With r2SCAN, we obtain for La5 Pd2 Rh2 (Cmce, no. 64) a ħω_p (intraband, unscreened) of 2.31 eV, a lowest principal unscreened plasma frequency of 1.83 eV, a lowest-energy plasmon of 10.63 eV, a plasmonic figure of merit −ε′/ε″ at 633 nm of 0.10, a fraction of incident sunlight absorbed by an opaque specimen of 40 % and a visible transmittance T_vis at a film thickness of 10 nm of 25 %.